{"formula": "gaseous Mg(acac)2(SMe2)", "case": "acac: acetylacetonato", "xc": "PBE0-D3(BJ)", "shortest Mg-O distance (centre to ligand) [Å]": 1.975, "longest Mg-O distance (centre to ligand) [Å]": 1.989, "Mg-S distance (centre to ligand) [Å]": 2.684, "intrinsic atomic orbital charge on the central Mg [e]": 1.62, "Bader charge on the central Mg [e]": 1.76}